Q: What does PBE give for Ti₂SO (010) (Imm2) (12.2 Å thick) (remark: doubtful: the cells may differ in a second way, such as a distortion that only some of them made, so their differences needn't come from the stated change)?
A: The work function φ is 3.6 eV.

Task: estimate the r2SCAN result for the (110) surface of Na2CdSi (F-43m) (12.3 Å film) (remark: doubtful).
Answer: work function φ 2.0 eV

Q: What does PBEsol give for the (001) surface of Zn2Al3 (C2/m) (17.9 Å film)?
A: The work function φ is 4.3 eV.

Q: What does PBEsol give for tin carbide (112̄0) (P3m1) (5.3 Å thick)?
A: The work function φ is 4.4 eV.

Task: estimate the PBEsol result for intermetallic BaAl₄ (100) (I4/mmm) (13.7 Å thick).
Answer: work function φ 3.5 eV

Q: What does PBE+D3(BJ) give for an ultrathin sheet of zirconium tin telluride (ZrSnTe₄) (P2/m) (2 ML)?
A: The work function φ is 5.2 eV.

Task: estimate the WC result for the (100) facet of platinum nickel germanide (PtNiGe₂) (Pmn2₁) (3.6 Å thick).
Answer: work function φ 4.9 eV

Task: estimate the PBEsol result for B19 MoIr (110) (10.6 Å thick).
Answer: work function φ 4.6 eV

Q: What does PBE give for a slab model of the (100) surface of intermetallic Au₃In (around 7 Å in thickness)?
A: The work function φ is 4.8 eV.

Q: What does PBEsol give for a slab model of the (101̄1) surface of aluminum diboride (around 12 Å in thickness)?
A: The work function φ is 4.6 eV.

Q: What does PBEsol give for a slab model of the (001) surface of intermetallic SnBi (around 10 Å in thickness)?
A: The work function φ is 4.1 eV.

Task: estimate the PBE result for a slab model of the (010) surface of intermetallic TaW (roughly 9 Å in thickness, a {110} face of the cubic parent, outermost tantalum substituted with titanium).
Answer: work function φ 4.6 eV

Task: estimate the PBEsol result for intermetallic RhCuAl₂ (010) (C2/m) (7.1 Å thick).
Answer: work function φ 4.3 eV

As measured, Cs (Im-3m) has a work function of 1.9 eV (value at 0 K).
Q: What does r2SCAN+D3(BJ) give for the (0001) surface of Cs (P63/mmc) (8.8 Å film)?
A: The work function φ is 2.0 eV.

Q: What does PBEsol give for an ultrathin sheet of HfSeTe (P3m1) (2 ML) (remark: doubtful)?
A: The work function φ is 4.9 eV.

Q: What does r2SCAN give for intermetallic CoAu (110) (P4/mmm) (3.9 Å thick)?
A: The work function φ is 4.9 eV.

As measured, Al (Fm-3m) has a work function of 4.08 eV (approximate, electrode metal).
Task: estimate the PBE result for hexagonal close-packed aluminum (101̄0) (4.9 Å thick).
Answer: work function φ 4.0 eV

Q: What does LDA give for the (110) surface of rock-salt InN (Fm-3m) (6.7 Å film)?
A: The work function φ is 4.9 eV.

Task: estimate the LDA result for CsCl-type BeNi (110) (9.1 Å thick).
Answer: work function φ 5.4 eV

Q: What does PBEsol give for the (001) surface of LiAg2 (P2/m) (13.8 Å film)?
A: The work function φ is 4.1 eV.

Q: What does r2SCAN give for a neutral Se vacancy (next to 3 Ge and 3 Sb) in a sheet of Ge2Sb2Se5 (36-atom cell) (remark: doubtful)?
A: The work function φ is 4.3 eV.

Q: What does r2SCAN give for the Vac_Na× defect in a sheet of sodium titanium tungsten oxide (NaTiWO₄) (simulation box of 28 atoms) (remark: doubtful)?
A: The work function φ is 6.7 eV.

Task: estimate the r2SCAN result for the (110) surface of TiNbGe4 (F222) (4.3 Å film).
Answer: work function φ 4.4 eV

Task: estimate the r2SCAN result for a slab model of the (100) surface of lanthanum manganese arsenide (LaMnAs) (around 8 Å in thickness, indices relative to the ordered structure's axes, outermost La exchanged for Y) (remark: doubtful).
Answer: work function φ 3.4 eV